DFT results

[LAK ΔSCF on r2SCAN geometries] amorphous InGaZnO_x (In/Ga/Zn molar ratio 1/4/1), Ga atom (neighbours O at 1.81, 1.83 and 1.91 Å; H at 1.58 Å; nearest metal Ga at 3.02 Å; 1.58 Å from the defect) at an O vacancy holding one H (charge -1; as H on metal; the missing O was bonded to 1 In, 2 Ga and 1 Zn; nearest metals Ga at 1.7 Å, Zn at 2.1 Å, In at 2.3 Å, Ga at 2.6 Å and Ga at 3.4 Å) (remark: not checked against measurements; a learned potential made the glass; metals trap two of the electrons, and in HSE06 such forms are almost never as stable as charge +1; includes a lasting rearrangement of the glass; without the cell's charged background, about 0.2 eV higher per unit of positive charge): Ga 2p chemical shift in binding energy, referenced to the average of all Ga sites in the defect-free film = -0.01 eV
[r2SCAN ΔSCF] amorphous InGaO_x (In/Ga = 1/5), Ga atom (neighbours O at 1.87, 1.88, 1.89 and 2.05 Å; H at 1.74 Å; nearest metal In at 3.02 Å; 1.74 Å from the defect) at an O vacancy holding two H (charge 0; as two H on metals; the missing O was bonded to 1 In and 2 Ga; nearest metals Ga at 2.0 Å, In at 2.0 Å, Ga at 2.4 Å, Ga at 3.0 Å and Ga at 3.2 Å) (remark: not checked against measurements; a learned potential made the glass): Ga 2p chemical shift in binding energy, referenced to the average of all Ga sites in the defect-free film = -0.18 eV
[r2SCAN ΔSCF] amorphous GaZnO_x (Ga/Zn = 2/1), Ga atom (with a share of the trapped electrons; neighbours O at 1.85, 1.92 and 2.05 Å; nearest metal Zn at 2.43 Å; 1.71 Å from the defect) at an O vacancy (charge 0; the missing O was bonded to 2 Ga and 1 Zn; nearest metals Ga at 1.7 Å, Zn at 1.7 Å, Ga at 2.4 Å, Ga at 3.2 Å and Ga at 3.5 Å) (remark: not checked against measurements; a learned potential made the glass): Ga 2p chemical shift in binding energy, referenced to the average of all Ga sites in the defect-free film = -0.51 eV
[HSE06 ΔSCF on r2SCAN geometries] amorphous InGaZnO_x (In/Ga/Zn molar ratio 1/2/1), Ga atom (neighbours O at 1.79, 1.85, 1.85 and 2.00 Å; nearest metal Ga at 2.84 Å; 3.05 Å from the defect) at an O vacancy (charge +2; the missing O was bonded to 1 In and 2 Ga; nearest metals Ga at 2.0 Å, In at 2.4 Å, Ga at 3.0 Å, Ga at 3.1 Å and Ga at 3.2 Å) (remark: not checked against measurements; a learned potential made the glass; without the cell's charged background, about 0.2 eV higher per unit of positive charge): Ga 2p chemical shift in binding energy, referenced to the average of all Ga sites in the defect-free film = 0.27 eV
[r2SCAN ΔSCF] amorphous InGaO_x (In/Ga = 2/1), Ga atom (neighbours O at 1.83, 1.86, 1.86, 2.02 and 2.34 Å; nearest metal In at 3.11 Å; 3.08 Å from the defect) at interstitial H (charge +1; as a hydroxyl; nearest metals Ga at 2.4 Å, In at 2.6 Å, Ga at 2.8 Å, Ga at 2.9 Å and In at 3.0 Å) (remark: not checked against measurements; a learned potential made the glass; without the cell's charged background, about 0.2 eV higher per unit of positive charge): Ga 2p chemical shift in binding energy, referenced to the average of all Ga sites in the defect-free film = 0.23 eV
[HSE06 ΔSCF] Al2O3-on-GaN heterostructure with (0001) substrate orientation, Ga atom (bonded to 1 H at 1.66 Å and 3 N at 1.92 to 1.94 Å; bonded to the added H; 0.9 Å into the GaN from the interface at the Ga face (0001) of GaN) at an O vacancy with added 2 H (charge +2; 0.9 Å into the amorphous Al2O3 from the interface at the Ga face (0001) of GaN) in a stack (remark: atoms' shifts narrowly missed their lab check; one small model of the interface; the glass has partly ordered): Ga 2p XPS peak shift towards higher binding energy from the mean peak position inside defect-free GaN = 0.83 eV
[HSE06 ΔSCF] GaN with SiO2 films on its polar faces, Ga atom (bonded to 2 N at 1.91 to 1.94 Å and 1 Ga at 2.47 Å; 2.5 Å from the defect's centre; 1.4 Å into the GaN from the interface at the Ga face (0001) of GaN) at an N vacancy with added F (charge 0; 0.2 Å into the GaN from the interface at the Ga face (0001) of GaN) in a stack (remark: atoms' shifts narrowly missed their lab check; one small model of the interface): Ga 2p XPS peak shift towards higher binding energy from the mean peak position inside defect-free GaN = 0.25 eV
[LAK ΔSCF on r2SCAN geometries] amorphous InGaZnO_x (In/Ga/Zn molar ratio 1/3/6), Ga atom (with a share of the trapped electrons; neighbours O at 1.88, 1.88 and 1.95 Å; nearest metal Ga at 2.43 Å; 2.11 Å from the defect) at an O vacancy holding one H (charge -1; as H on metal; the missing O was bonded to 1 Ga and 3 Zn; nearest metals Zn at 1.9 Å, Zn at 2.0 Å, Ga at 2.1 Å, Zn at 2.7 Å and Ga at 2.8 Å) (remark: not checked against measurements; a learned potential made the glass; metals trap two of the electrons, and in HSE06 such forms are almost never as stable as charge +1; without the cell's charged background, about 0.2 eV higher per unit of positive charge): Ga 2p chemical shift in binding energy, referenced to the average of all Ga sites in the defect-free film = -0.45 eV
[LAK ΔSCF on r2SCAN geometries] amorphous InGaO_x (In/Ga = 3/1), Ga atom (neighbours O at 1.82, 1.82, 1.86 and 1.90 Å; nearest metal Ga at 3.17 Å), quenched sample no. 7, free of defects (remark: not checked against measurements; a learned potential made the glass): Ga 2p chemical shift in binding energy, referenced to the average of all Ga sites in the defect-free film = -0.39 eV
[r2SCAN ΔSCF] amorphous InGaO_x (In/Ga = 1/2), Ga atom (neighbours O at 1.79, 1.83, 1.84 and 1.89 Å; nearest metal Ga at 2.96 Å), quenched sample no. 7, free of defects (remark: not checked against measurements; a learned potential made the glass): Ga 2p chemical shift in binding energy, referenced to the average of all Ga sites in the defect-free film = -0.37 eV
[r2SCAN ΔSCF] amorphous In-Ga-Zn oxide (In:Ga:Zn = 1:3:2), metal with a share of the trapped electrons at an O vacancy holding one H (charge -1; with two electrons trapped on metals) (remark: not checked against measurements; a learned potential made the glass; without the cell's charged background, about 0.2 eV higher per unit of positive charge; some sites may ionize in a larger cell; some sites aren't minima in HSE06; some sites include a lasting rearrangement of the glass; most sites are probably less stable than at charge +1): Ga 2p core-level shift (CLS) averaged over 22 Ga sites and referenced to the mean Ga binding energy in the defect-free film = -0.52 eV, ΔEB(Ga 2p) relative to the Ga average in the defect-free film (minimum of 22 Ga sites) = -1.29 eV, shift in Ga 2p core-electron binding energy (ΔCEBE) from the Ga average of the film without defects, maximum of 22 gallium sites = 0.08 eV
[HSE06 ΔSCF on r2SCAN geometries] amorphous In-Ga-Zn oxide (In:Ga:Zn = 5:1:3), metal with a share of the trapped electrons at an O vacancy (charge 0) (remark: not checked against measurements; a learned potential made the glass): Ga 2p core-level shift (CLS) averaged over 5 Ga sites and referenced to the mean Ga binding energy in the defect-free film = -0.38 eV, ΔEB(Ga 2p) relative to the Ga average in the defect-free film (minimum of 5 Ga sites) = -0.85 eV, shift in Ga 2p core-electron binding energy (ΔCEBE) from the Ga average of the film without defects, maximum of 5 gallium sites = 0.00 eV, intersite spread in the chemical shift of the Ga 2p photoelectron binding energy (1σ, restricted to the 5 sites where that atom is Ga) = 0.38 eV